First-principles data

compound	symmetry	case	method	remark	result
clean α-Al2O3(0001)	-	surface O atom (bonded to 5 Al; 2.2 Å below the adsorbate-free surface's top heavy atom; one of 2 alike) beside intact adsorbed MgCp2, at a coverage of 0.73/nm²	HSE06 ΔSCF on r2SCAN+rVV10 geometries	its lab check passed, but had no case like this; partly dissociated, with a bond stretched by over 18%	O 1s XPS binding energy referred to the vacuum level of the surface before adsorption and calibrated to a single measured peak 535.58 eV; O 1s relative binding energy (substrate line set to zero) 0.34 eV
monoclinic ZrO2	P21/c, #14	Cu substitutional on Zr (Cu_Zr), charge -3, atom: O with 3 Zr at 2.05 to 2.17 Å, 3.1 Å from the defect	r2SCAN ΔSCF	such values missed their lab check	O 1s binding energy shift with respect to the corresponding site in the pristine bulk -1.21 eV; ΔEB(O 1s) relative to the perfect-crystal O site average -0.98 eV; initial-state contribution to the O 1s core-level shift relative to the same site in the perfect crystal -1.14 eV; screening contribution to the O 1s binding-energy shift with respect to the corresponding site in the pristine crystal -0.07 eV
(101) face of alpha-cristobalite SiO2 carrying 4.9 hydroxyls per square nanometre as single silanols	-	Si atom (in a molecule with no bond to the surface; bonded to H and 3 N) of intact adsorbed SiH(NMe2)3, at a coverage of 0.61/nm²	PBEsol ΔSCF on r2SCAN+rVV10 geometries	not checked against measurements	core-level Si 2p3/2 binding-energy shift (relative to Si bonded to H and 3 N in gaseous SiH(NMe2)3) 0.04 eV
F_i in a melt-quenched a-InGaZnO4 model, dT/dt = -270 K/ps during the quench	-	site occupied as fluoride at defect charge -1, F sitting 1.99 and 2.36 Å from two Zn cations and 2.09 Å from one In, electron chemical potential at the CBM, ½F2 reference state	HISS	a learned potential made the glass; not checked against measurements; one site in one model	E_f (q = -1) -3.83 eV
TiAl3	I4/mmm, #139	Va_Al migration, self-diffusion	r²SCAN	-	ΔV_rel (ground state) -1.8 Å^3; defect relaxation volume in the saddle-point configuration -1.1 Å^3
dicobalt hexacarbonyl tert-butylacetylene adsorbed on Mo(110), with half a layer of O in threefold hollows (2×1)	-	molecular adsorption, coverage 0.55 nm⁻²	vdW-DF2	not checked against measurements; at best metastable, as a reacted form is lower in r2SCAN+rVV10	E_slab+ads − E_slab − E_ads,free -0.19 eV
amorphous HfO2 with 6.7 OH per 100 Å² of surface	-	reaction [C2H3O2]* + Hf(MeCp)2Me(OMe) → Me* + [C2H3O2]Hf(MeCp)2(OMe)* (Hf(MeCp)2Me(OMe) = methoxo(methyl)bis(methylcyclopentadienyl)hafnium) at a full inhibitor layer of acetic acid (bound by AcOH + OH* → C2H3O2* + H2O; 6.7 per nm²), less one molecule per cell,, 1.19 nm² periodic slab, gas held at 10 Pa	transition-state theory on r2SCAN+rVV10	not checked against measurements; one patch of a glass that a learned potential made; with estimated vibrations	log10(A / s⁻¹) for the reaction from the adsorbed state at 250 °C 10.8; log10 of the first-order rate constant for reaction of the adsorbed species, in s⁻¹, at 250 °C -5.9
gaseous SiMe2(tBu)	-	name: (tert-butyl)dimethylsilicon	PBE0-D3(BJ)//ωB97X-D3(BJ)	not checked against measurements	ionisation energy (vertical) 7.08 eV; adiabatic ionisation energy 6.08 eV; vertical electron affinity 0.26 eV; vertical photodetachment energy of the anion 1.36 eV
a-GaZnO (Ga:Zn = 5:1)	-	Ga atom (bonded to 4 O; 3.89 Å from the defect) at interstitial H (charge -1; as H on metal; nearest metals Ga at 1.7 Å, Ga at 2.0 Å, Ga at 2.5 Å, Zn at 2.9 Å and Ga at 3.1 Å)	HSE06 on r2SCAN geometries	such values missed their lab check; a learned potential made the glass; usually not the lowest form at this charge	⁷¹Ga NMR quadrupolar coupling parameter C_Q -21.6 MHz
NH3 adsorbed on Ru(0001) precovered with 1.3 dmpd per nm²	-	1.59 nm² cell, dmpd: 2,4-dimethylpentadienyl	rev-vdW-DF2	this method missed its lab check on clean surfaces; the clean surface's cell may differ in width	change in adsorbate binding energy from the clean surface (positive = weakened, negative = strengthened) 0.31 eV
a-Si3N4 with an areal density of 4.3 per nm² for NH2 and 4.3 per nm² for NH	-	reaction [C11H19O2]* + Hf(NMe2)4 → NMe2* + [C11H19O2]Hf(NMe2)3 (Hf(NMe2)4 = tetrakis(dimethylamido)hafnium) at a full inhibitor layer of 2,2,6,6-tetramethyl-3,5-heptanedione (enol) (bound by Hthd + NH2* → C11H19O2* + NH3; 1.7 per nm²), 1.16 nm² periodic slab, gas held at 10 Pa	transition-state theory on r2SCAN+rVV10	not checked against measurements; from a constrained structure, not a true saddle; its edge-sharing tetrahedra may be unusually reactive; one patch of a glass that a learned potential made; the slab has a lower form; with estimated vibrations	log10(A / s⁻¹) for the reaction from the adsorbed state at 250 °C 8.6; log10 of the first-order rate constant for reaction of the adsorbed species, in s⁻¹, at 250 °C -58.7
amorphous In2O3	-	O atom (bonded to 3 In; 3.60 Å from the defect) at interstitial H (charge +1; as a hydroxyl; nearest metals In at 2.5 Å, In at 2.6 Å, In at 2.7 Å, In at 2.7 Å and In at 2.7 Å)	HSE06 on r2SCAN geometries	such values missed their lab check; a learned potential made the glass	¹⁷O QCC (C_Q) 4.96 MHz
Si	-	Al substitutional neighboring a Co interstitial defect (Al_Si–Co_i), charge 0, spin 1, about C3v symmetry, nucleus: Co with 1 Al at 2.42 Å and 9 Si at 2.47 to 2.77 Å, part of the defect and with the most spin	HSE06	not checked against measurements	⁵⁹Co nuclear quadrupole coupling constant 8.89 MHz; η_EFG 0.00
bare TiN(100)	-	surface Ti atom (bonded to 5 N, and to F of the adsorbate; 0.1 Å below the adsorbate-free surface's top heavy atom; one of 4 alike) beside intact adsorbed HfF4, coverage 0.86 per nm²	PBEsol ΔSCF on r2SCAN+rVV10 geometries	its lab check passed, but had no case like this; its calibration, in a metal, may not carry over	BE(Ti 2p3/2) relative to the Fermi edge with single-line experimental calibration 454.81 eV
In-Ga-Zn oxide (amorphous, 1:1:4 metal atomic ratio)	-	O atom (neighbours Ga at 1.92 Å (which has 4 O), Zn at 1.94 Å (4 O), Zn at 1.99 Å (4 O), Zn at 2.06 Å (4 O); 2.96 Å from the defect) at interstitial H (charge -1; as H on metal; nearest metals Zn at 1.7 Å, In at 2.0 Å, Zn at 2.4 Å, Zn at 3.1 Å and Ga at 3.3 Å)	HSE06 on r2SCAN geometries	such values missed their lab check; a learned potential made the glass; usually not the lowest form at this charge	¹⁷O QCC (C_Q) 0.96 MHz; quadrupolar asymmetry 0.81
polar Pca2₁ phase of Hf0.5Zr0.5O2 with 3.12 cat.% Si	-	zero external stress, random alloy modelled by one Zr16Hf15SiO64 SQS	HSE06	not checked against measurements	unit-cell edge length a 5.249 Å; cell parameter b 5.028 Å; cell length c 5.070 Å
pristine tungsten (100) surface	-	one impact of a neutral 8 eV He atom, θ = 0° from the surface normal, impact parameters b1 = 1.41 Å and b2 = 1.74 Å (both top-layer W), T_slab = 0 K, depth = 0 at the topmost host atom, negative above	r2SCAN molecular dynamics	one trajectory, not a mean	projectile depth d(t = 0.7 fs) -3.22 Å; projectile depth d(t = 4 fs) -2.57 Å; projectile depth d(t = 7.3 fs) -1.92 Å; projectile depth d(t = 10.8 fs) -1.27 Å; projectile depth d(t = 14.6 fs) -0.64 Å; projectile depth d(t = 19.7 fs) -0.07 Å
Hf(NEtMe)4 adsorbed on fluorinated wurtzite ZnO(10-10), with 11.9 F per nm²	-	molecular adsorption, coverage 0.50 nm⁻²	RPBE-D3//r2SCAN+rVV10	not checked against measurements; the surface is metastable, as it has a lower form; a bond of the surface opens	E_slab+ads − E_slab − E_ads,free -2.39 eV
2H-MoS2	P63/mmc	interstitial Ag, with the pure elements as reservoirs	HSE06	a lower state may be missing; not checked against measurements	defect formation energy E^f for a mid-gap Fermi level 1.90 eV; energetically most favorable charge state, Fermi level halfway between VBM and CBM 1 e; E_f(q = +1, EF = E_VBM) 1.18 eV; E_f(q = 0, EF = E_VBM) 2.47 eV
a shorted capacitor of tetragonal (P4mm) PbZr0.5Ti0.5O3 (001) between NiO2-ended LaNiO3(001) electrodes	-	17 cation planes thick, ending in PbO, ordered alloy, cubic perovskite LaNiO3 strained to fit the film, abrupt single-domain model, planes counted from the interface that the polarization points away from	r2SCAN+rVV10	not checked against measurements; the electrode is strained by up to 5.1%	N(EF) in cation plane 7 0.00049 per eV per cation; N(EF) in cation plane 8 3.4e-05 per eV per cation; N(EF) in cation plane 9 4.1e-05 per eV per cation; N(EF) in cation plane 10 7.4e-06 per eV per cation; N(EF) in cation plane 11 4.1e-06 per eV per cation; N(EF) in cation plane 12 6.7e-05 per eV per cation
LuPtAl	Pnma, #62	r2SCAN cell and atomic positions, with c > a > b	r2SCAN+SOC + Boltzmann transport with a constant relaxation time	the same calculation in r2SCAN missed its lab check on Hall coefficients for a constant mean free path; the mean Hall coefficient's sign depends on the scattering that is assumed	ordinary Hall coefficient R0 at 295 K in a weak field parallel to a (negative for electron-like carriers) 3.40 ×10⁻¹⁰ m³/C; normal Hall coefficient at 295 K (low field along b, negative for n-type conduction) 4.51 ×10⁻¹⁰ m³/C; ordinary Hall coefficient R0 in the low-field limit (T = 295 K, H ∥ c, negative for electrons) 3.62 ×10⁻¹⁰ m³/C; ordinary Hall effect (OHE) coefficient averaged over orientations at 295 K (weak field, negative for electrons) 3.85 ×10⁻¹⁰ m³/C
surface-bound CH3C(CH)NH2 on silicon-terminated CoSi2(111)	-	-	RPBE//rev-vdW-DF2	the same calculation in rev-vdW-DF2 missed its lab check	reaction energy to form it from the gases CH4, NH3 and H2 3.59 eV
initially bare rutile TiO2(110), after adsorbing 5.2 HF per nm²	-	1.15 nm² cell	r2SCAN+rVV10	a rebuilt layer, which a real surface needn't reach; sensitive to the slab's thickness	number of severed backbonds in the slab cell 6
gas-phase dissociation AuMe3 → AuMe2 + CH3	-	-	PBE0-D3(BJ)//ωB97X-D3(BJ)	not checked against measurements	dissociation energy at 0 K 1.69 eV